Au2Sn (space group I4/mcm)
functional: PBEsol
phonon resistivity ρph perpendicular to c at room temperature: 26.38 μΩ·cm
phonon-limited resistivity along the c axis at room temperature: 12.22 μΩ·cm
electron-phonon coupling parameter: 0.700
electronic MFP λe (T = 300 K): 7.086 nm

tetragonal HfTiMoZn (space group P4mm, #99)
functional: r2SCAN
phonon resistivity ρph perpendicular to c at room temperature: 29.36 μΩ·cm
phonon-limited resistivity along the c axis at room temperature: 46.30 μΩ·cm
electron-phonon coupling parameter: 0.583
electronic MFP λe (T = 300 K): 3.414 nm

hexagonal ZnZr₃ (space group P6₃/mmc, #194), on the lattice of MgZr3
functional: r2SCAN
remark: doubtful
phonon resistivity ρph perpendicular to c at room temperature: 175.7 μΩ·cm
phonon-limited resistivity along the c axis at room temperature: 190.4 μΩ·cm
electron-phonon coupling parameter: 1.432
electronic MFP λe (T = 300 K): 0.791 nm

tetragonal Ru₄NiAl₅ (space group P4/mmm, #123)
functional: r2SCAN
phonon resistivity ρph perpendicular to c at room temperature: 9.314 μΩ·cm
phonon-limited resistivity along the c axis at room temperature: 18.10 μΩ·cm
electron-phonon coupling parameter: 0.341
electronic MFP λe (T = 300 K): 8.485 nm

hexagonal Mg₇Sn (space group P6̄m2, #187)
functional: r2SCAN
phonon resistivity ρph perpendicular to c at room temperature: 15.79 μΩ·cm
phonon-limited resistivity along the c axis at room temperature: 12.80 μΩ·cm
electron-phonon coupling parameter: 0.443
electronic MFP λe (T = 300 K): 9.428 nm

Sc3AlO (space group P63/mmc)
functional: r2SCAN
phonon resistivity ρph perpendicular to c at room temperature: 163.6 μΩ·cm
phonon-limited resistivity along the c axis at room temperature: 45.11 μΩ·cm
electron-phonon coupling parameter: 0.428
electronic MFP λe (T = 300 K): 2.090 nm

hexagonal Hf₄SiC₂As (space group P6̄m2, #187), on the lattice of Ti4SiC2As
functional: r2SCAN
phonon resistivity ρph perpendicular to c at room temperature: 17.20 μΩ·cm
phonon-limited resistivity along the c axis at room temperature: 37.47 μΩ·cm
electron-phonon coupling parameter: 0.323
electronic MFP λe (T = 300 K): 9.866 nm

ScTiB4 (space group P6/mmm), 2 + 2 superlattice
functional: PBEsol
phonon resistivity ρph perpendicular to c at room temperature: 8.798 μΩ·cm
phonon-limited resistivity along the c axis at room temperature: 16.79 μΩ·cm
electron-phonon coupling parameter: 0.246
electronic MFP λe (T = 300 K): 15.91 nm

tetragonal MoNiGe₂ (space group P4mm, #99), on the lattice of MoNiCu2
functional: PBEsol
phonon resistivity ρph perpendicular to c at room temperature: 13.89 μΩ·cm
phonon-limited resistivity along the c axis at room temperature: 44.64 μΩ·cm
electron-phonon coupling parameter: 0.581
electronic MFP λe (T = 300 K): 6.073 nm

hexagonal Hf₄SnC₂As (space group P6̄m2, #187)
functional: r2SCAN
phonon resistivity ρph perpendicular to c at room temperature: 13.94 μΩ·cm
phonon-limited resistivity along the c axis at room temperature: 56.45 μΩ·cm
electron-phonon coupling parameter: 0.196
electronic MFP λe (T = 300 K): 14.54 nm

tetragonal ZrVCu₂Ge₄ (space group P4mm, #99), on the lattice of NbVCu2Ge4
functional: PBEsol
phonon resistivity ρph perpendicular to c at room temperature: 24.05 μΩ·cm
phonon-limited resistivity along the c axis at room temperature: 56.52 μΩ·cm
electron-phonon coupling parameter: 0.185
electronic MFP λe (T = 300 K): 11.89 nm

tetragonal SrCu₂Si₂ (space group I4/mmm, #139)
functional: r2SCAN
phonon resistivity ρph perpendicular to c at room temperature: 11.80 μΩ·cm
phonon-limited resistivity along the c axis at room temperature: 7.779 μΩ·cm
electron-phonon coupling parameter: 0.298
electronic MFP λe (T = 300 K): 12.71 nm

hexagonal Ca₃Al₄Ga₂ (space group P6̄2m, #189)
functional: r2SCAN
phonon resistivity ρph perpendicular to c at room temperature: 37.87 μΩ·cm
phonon-limited resistivity along the c axis at room temperature: 23.84 μΩ·cm
electron-phonon coupling parameter: 0.317
electronic MFP λe (T = 300 K): 9.058 nm

rhombohedral IrPt (space group R3̄m, #166)
functional: r2SCAN
phonon resistivity ρph perpendicular to c at room temperature: 9.415 μΩ·cm
phonon-limited resistivity along the c axis at room temperature: 7.791 μΩ·cm
electron-phonon coupling parameter: 0.504
electronic MFP λe (T = 300 K): 5.423 nm

trigonal Lu₃Zr₂N₄ (space group P3̄m1, #164), on the lattice of Y3Zr2N4
functional: PBEsol
phonon resistivity ρph perpendicular to c at room temperature: 45.12 μΩ·cm
phonon-limited resistivity along the c axis at room temperature: 99.93 μΩ·cm
electron-phonon coupling parameter: 0.500
electronic MFP λe (T = 300 K): 3.742 nm

tetragonal BaSr₂Ga (space group P4mm, #99)
functional: r2SCAN
phonon resistivity ρph perpendicular to c at room temperature: 46.18 μΩ·cm
phonon-limited resistivity along the c axis at room temperature: 57.86 μΩ·cm
electron-phonon coupling parameter: 0.278
electronic MFP λe (T = 300 K): 7.734 nm